Within GGA-PBE, the (110) surface of AlGaAs2 (space group P4/mmm) (8.0 Å film) is found to have a specific surface energy of 0.44 J/m2.